Simulation summary

crystal  system  functional  remark  result
Si-terminated IrSi(011) surface with one Si atom at 1.5 Å depth replaced by Ge  axes chosen so that b < a < c  BEEF-vdW on rescaled rev-vdW-DF2 geometries  the same calculation in rev-vdW-DF2 missed its lab check on pure metals  E_f(Ge_Si) with respect to solid Ge and Si 0.85 eV; energy change on moving the impurity to this site from an equivalent site 4.5 Å below the surface -0.05 eV
I substituting for one Rh atom at a depth of 1.8 Å in Rh(100)  -  rev-vdW-DF2  this method missed its lab check on pure metals; metastable, as the impurity lies over 1 eV lower away from the site  I-for-Rh substitutional energy with μ(I) = E(HI, gas) − ½E(H2, gas) and μ(Rh) = E(solid Rh) per atom 1.90 eV; energy change on moving the impurity to this site from an equivalent site 3.7 Å below the surface -0.29 eV
N in place of one Sc atom 4.9 Å below the Al/Sc-terminated Al3Sc(111) surface  N relaxes off the site  BEEF-vdW on rescaled rev-vdW-DF2 geometries  the same calculation in rev-vdW-DF2 missed its lab check on pure metals  formation energy of substitutional N at the Sc site relative to NH3(g) − 3/2 H2(g) and Sc(s) 2.55 eV
As_Mo defect 1.5 Å beneath the Si-terminated (110) surface of Mo3Si  As displaced from the lattice site after relaxation  rev-vdW-DF2  this method missed its lab check on pure metals  formation energy of substitutional As at the Mo site relative to AsH3(g) − 3/2 H2(g) and Mo(s) -0.27 eV; energy change on moving the impurity to this site from an equivalent site 4.1 Å below the surface -1.20 eV
arsenic substituting for a single nickel atom 4.4 Å beneath the nickel-terminated (100) surface of delta-Ni2Si  axes chosen so that b < a < c  RPBE on rescaled rev-vdW-DF2 geometries  the same calculation in rev-vdW-DF2 missed its lab check on pure metals; the clean slab may be magnetic  formation energy of substitutional As on the Ni site relative to AsH3(g) − 3/2 H2(g) and ferromagnetic Ni(s) 2.29 eV
W substituting for one Mo atom 4.0 Å beneath the stepped Mo(321) surface  -  BEEF-vdW on rescaled rev-vdW-DF2 geometries  the same calculation in rev-vdW-DF2 missed its lab check on pure metals  E_f(W_Mo) with respect to solid W and Mo 0.01 eV
Cu_Ti point defect 4.2 Å beneath the Al-terminated (110) surface of γ-TiAl  orientation given in four-atom-cell notation  rev-vdW-DF2  this method missed its lab check on pure metals  E_f(Cu_Ti) with respect to solid Cu and Ti 0.54 eV
single Ta-for-Mo substitution 0.1 Å deep in the Mo/Si-terminated (110) slab of tetragonal MoSi2  -  r²SCAN+rVV10 on rescaled rev-vdW-DF2 geometries  the same calculation in rev-vdW-DF2 missed its lab check on pure metals  E_f(Ta_Mo) with respect to solid Ta and Mo 0.33 eV; energy change on moving the impurity to this site from an equivalent site 4.6 Å below the surface -0.16 eV